DFT results

Q: What does DFT-PBEsol give for CoNiSi2 in Pmn21?
A: The volume is 12 Å³ per atom.

Q: What does PET-OMAD-S (machine-learned potential) give for Mg2Zn2CdSe4Te in Cm (R3m order with 20% unlike pairs)?
A: The volume is 26 Å³ per atom.

Task: estimate the vdW-DF3-opt2 result for C5H4N2Se2 in P21/m (+2% biaxial strain in the (010) plane).
Answer: volume 12 Å³ per atom

Task: estimate the PET-OMAD-S+D3(BJ) (machine-learned potential) result for In4Al3NAs6 in R3m (+1.5% biaxial strain in the (0001) plane).
Answer: volume 24 Å³ per atom

Q: What does DFT-r2SCAN give for BaRhSi in P213 (-1% biaxial strain in the (110) plane)?
A: The volume is 24 Å³ per atom.

Task: estimate the DFT-PBEsol result for FrCsAu6Se4 in C2/m (+2.4% biaxial strain in the (010) plane).
Answer: volume 31 Å³ per atom

Task: estimate the DFT-PBEsol result for magnesium germanium arsenide (MgGeAs2) in I-42d.
Answer: volume 25 Å³ per atom

Task: estimate the DFT-PBEsol result for MoFe2Pt3 in P4/mmm.
Answer: volume 14 Å³ per atom